r²SCAN+rVV10//rev-vdW-DF2 run on CHCO* dissociation into CH* and CO* on Rh(111) (remark: the same calculation in rev-vdW-DF2 missed its lab check; the slab's lower magnetic state isn't used) finished: ETS − EIS, with the adsorbed reactant as initial state = 0.20 eV
r²SCAN run on amorphous In₂O₃ (a-In₂O₃), O atom (bonded to 4 In; 2.94 Å from the defect) at interstitial H (charge -1; as H on metal; nearest metals In at 1.9 Å, In at 1.9 Å, In at 2.7 Å, In at 2.7 Å and In at 3.4 Å) (remark: such values missed their lab check; a learned potential made the glass; usually not the lowest form at this charge; includes a lasting rearrangement of the glass; the sign means little, as η is near 1) finished: ¹⁷O quadrupole coupling constant (C_Q) = 1.72 MHz, ηQ = 0.98
r²SCAN run on β-trisilicon tetranitride, Pt(Si), charge 0, atom: N with 2 Si at 1.70 to 1.71 Å and 1 Pt at 1.88 Å, 1.9 Å from the defect finished: ground-state Bader charge of N = -1.75 e, change in N Bader charge relative to the perfect crystal = 0.56 e
rev-vdW-DF2 run on Br-terminated Si(100)-(2×1) (one Br per dimer atom), band of the Si-Br stretch of Br bonded to Si (mixed with the motion of the slab's own bonds; 8 modes per cell), 1.2 nm² cell (remark: less sure, as it couples to atoms that were held) finished: intensity-weighted harmonic frequency ΣI_iω_i/ΣI_i = 456 cm-1
HSE06 run on HfO₂ (polar orthorhombic, No. 29) doped with Y and Ta on 6.25% and 6.25% of the cation sites respectively, stress-free, one quasi-random Hf28Y2Ta2O64 cell (remark: not checked against measurements) finished: bulk modulus (Voigt–Reuss–Hill average) = 214 GPa, VRH shear modulus = 115 GPa
PBEsol on rescaled r²SCAN geometries run on iridium monosilicide (IrSi) [#62], free-standing wire, 0.95 nm across and running along [100],, 28 atoms per repeat, as Ir14Si14, 300 K, current along the wire (remark: not checked against measurements) finished: ballistic electrical conductance for a chemical potential shift of -0.2 eV = 4.27 G₀, ballistic electrical conductance for a chemical potential shift of -0.1 eV = 2.56 G₀, ballistic electrical conductance for a chemical potential shift of +0.1 eV = 2.82 G₀, ballistic electrical conductance for a chemical potential shift of +0.2 eV = 2.20 G₀
r²SCAN run on ruthenium monoaluminide (RuAl) [#221] (remark: not checked against measurements; uses lower magnetic states in which it wasn't relaxed) finished: Schottky disorder energy per formula unit, well-separated vacancies = 4.89 eV, antisite pair formation energy (non-interacting defects) = 1.92 eV, Ru Frenkel pair formation energy for well-separated defects = 6.75 eV, Al Frenkel pair formation energy for well-separated defects = 8.88 eV
r²SCAN (VASP) run on gallium monoarsenide (GaAs) [#216], zinc replacing gallium at the intrinsic stacking fault on the (111) plane, charge -1 finished: Bader charge of Zn at the site nearest the fault plane = 0.6 e, distance from Zn on the site closest to the fault plane to its nearest As neighbor = 2.443 angstrom, Zn off-site displacement (site nearest the fault plane) = 0.02 angstrom, net atomic charge of Zn from Bader analysis, far from the fault = 0.5 e, minimum Zn–As distance far from the fault plane = 2.433 angstrom, off-center displacement of Zn far from the fault = 0.01 angstrom
r²SCAN run on baddeleyite (zirconium(IV) oxide), nearest-neighbor N(O)–Al(Zr) pair, charge +2, on the O site with 3 Zr at 2.05 to 2.16 Å (remark: such values missed their lab check, which had only other elements) finished: ΔEB(Zr 3d) w.r.t. perfect bulk (initial-state approx., 1 atom, 2.7 Å from defect center) = 0.38 eV, ΔEB(Zr 3d) w.r.t. perfect bulk (initial-state approx., 1 atom, 3.4 Å from defect center) = 0.49 eV, initial-state EB(defective) − EB(pristine) for Zr 3d, averaged over 2 atoms 3.7 Å from the defect center = 0.52 eV
PBEsol ΔSCF on r²SCAN+rVV10 geometries run on Al₂O₃ (amorphous, 7.2 surface OH per nm²), surface O atom (bonded to H, and to C of the adsorbate; 1.6 Å above the adsorbate-free surface's top heavy atom) beside reacted CO2 (turned into CHO3 (with OH from the slab, on Al)), coverage 0.90 per nm² (remark: one small patch, and a learned potential made the glass; the surface is metastable, as it has a lower form; other products may be lower) finished: binding energy Eb of the oxygen 1s level with respect to the vacuum level of the surface without adsorbates (calibrated to one measured line) = 539.42 eV, O 1s binding energy shift relative to the substrate peak = 3.38 eV
HSE06 run on LiYGa4 [P-6m2], r2SCAN structure finished: (ρ₀λ)_a, constant mean free path = 84.7 ×10⁻¹⁶ Ω m², resistivity–mean free path product for transport along c, constant-λ approximation = 123 ×10⁻¹⁶ Ω m², resistivity × mean free path (constant MFP, based on direction-averaged conductivity) = 94.5 ×10⁻¹⁶ Ω m²
r²SCAN run on melt-quenched amorphous InGaZnO₄ (quench rate 3 K/ps), O atom (bonded to 1 In and 2 Ga; 3.94 Å from the defect) at interstitial H (charge -1; as a hydroxyl; nearest metals Ga at 2.4 Å, In at 2.5 Å, In at 2.8 Å, In at 3.2 Å and Zn at 3.3 Å) (remark: not checked against measurements; a learned potential made the glass; it may ionize in a larger cell; metals trap two of the electrons, and in HSE06 such forms are almost never as stable as charge +1; includes a lasting rearrangement of the glass; without the cell's charged background, about 0.2 eV higher per unit of positive charge; with the core hole its sign may differ) finished: O 1s binding energy shift without final-state effects, relative to the O average in the defect-free film = -0.60 eV, change in the atom's initial-state O 1s binding energy on introducing the defect = -0.03 eV